PBE0-D3(BJ)//ωB97X-D3(BJ) run on gas-phase dissociative ionization e⁻ + AlMe(iPr) → Al(iPr)⁺ + CH3 + 2 e⁻ (remark: not checked against measurements) finished: thermochemical threshold at 0 K = 9.05 eV
ωB97M-V//ωB97X-D3(BJ) run on electron-induced dipolar dissociation of gaseous HfCl(OH)3 into Cl⁻ and Hf(OH)3⁺ (remark: not checked against measurements) finished: thermochemical threshold at 0 K = 8.20 eV